Ba₄CdO₅ (I4/m) by DFT-PBEsol => CBM effective mass 0.39 m₀